When aqueous-phase [Ir(C2H3N3)(H2O)5]3+ (octahedral, singlet, ligand bound by 1 ring N, protonated at ring N; ligand, in any protonation state: 1,2,4-triazole) is calculated with B3LYP-D4/C-PCM with no outer waters, the length of the bond between Ir and the ring N of the ligand is 2.009 Å, the min. Ir–water bond length is 2.061 Å and the greatest iridium–oxygen bond length to an aqua ligand is 2.097 Å.